First-principles data

## dicobalt germanide (P4/nmm)
DFT (r2SCAN) results
imaginary dielectric function ε2 (interband only) at 3 eV: 11
imaginary dielectric function ε2 (interband only) at 5 eV: 9.2

## NiAu3 (P4/mmm)
DFT (r2SCAN) results
imaginary dielectric function ε2 (interband only) at 0.5 eV: 165
imaginary dielectric function ε2 (interband only) at 0.75 eV: 113
imaginary dielectric function ε2 (interband only) at 1 eV: 62
imaginary dielectric function ε2 (interband only) at 1.25 eV: 34
imaginary dielectric function ε2 (interband only) at 1.5 eV: 23
imaginary dielectric function ε2 (interband only) at 2 eV: 16

## Li2MgSbS4 (Imma)
DFT (r2SCAN) results
imaginary dielectric function ε2 (interband only) at 0.5 eV: 2.0
imaginary dielectric function ε2 (interband only) at 0.75 eV: 0.12
imaginary dielectric function ε2 (interband only) at 1 eV: 0.06
imaginary dielectric function ε2 (interband only) at 1.25 eV: 0.60
imaginary dielectric function ε2 (interband only) at 1.5 eV: 1.0
imaginary dielectric function ε2 (interband only) at 2 eV: 1.5

## Y2Ir2Zn3 (C2/m)
DFT (r2SCAN) results
imaginary dielectric function ε2 (interband only) at 0.5 eV: 75
imaginary dielectric function ε2 (interband only) at 0.75 eV: 55
imaginary dielectric function ε2 (interband only) at 1 eV: 40
imaginary dielectric function ε2 (interband only) at 1.25 eV: 31
imaginary dielectric function ε2 (interband only) at 1.5 eV: 26
imaginary dielectric function ε2 (interband only) at 2 eV: 15